Calculated properties

* 6-cation-layer (0001) free-standing slab of La₂O₃ in the hexagonal P-3m1 phase, indexed on a 3.9 × 3.9 × 6.1 Å cell, 2×2 cell, bare, doped with 2 Sr for La and 1 O vacancy per 53 Å² cell, dopants in the middle layers: r2SCAN+rVV10 (remark: not checked against measurements) average ECN of Sr 5.4, average bond length around strontium 2.516 Å, mean Sr Bader charge 1.55 e, d_min(Sr–Sr) 3.84 Å, minimum distance r_min from Sr to the O vacancy site 2.42 Å, average change in bond vectors far from the dopants 0.08 Å